{"formula": "interstitially incorporated Mo in amorphous ZrO2", "case": "charge state +4, averaged over the lowest-energy site in each cell", "xc": "DFT (r2SCAN)", "remark": "a learned potential made the glass", "net Bader charge of Mo [e]": 2.26, "net spin moment [Bohr magnetons]": 2}